Computed values

| crystal | system | theory | remark | result |
|---|---|---|---|---|
| Si₃H₈* → SiH₃SiH₂* + SiH₃* on tetragonal MoSi₂(112) (Si-terminated) with 5.6 I/nm² preadsorbed | slab area 1.24 × 10⁻¹⁴ cm² per cell | RPBE//rev-vdW-DF2 | the surface itself rearranges; the barrier may be far too high, as the path may not begin at the reactant's lowest pose; the layer rearranges into a higher form than its reference, and a lower one may exist; the search may have missed a lower arrangement of the layer; only an estimate, as no saddle converged; the reactant is unbound in this method, so this means little | activation barrier from the adsorbed reactant 3.85 eV |
| Al–Cl bond cleavage in adsorbed AlCl on Rh(100), leaving Al* and Cl* | - | optB88-vdW//rev-vdW-DF2 | the same calculation in rev-vdW-DF2 missed its lab check | activation barrier from the adsorbed reactant 0.74 eV; energy of the transition state relative to the gas-phase reactant -2.99 eV |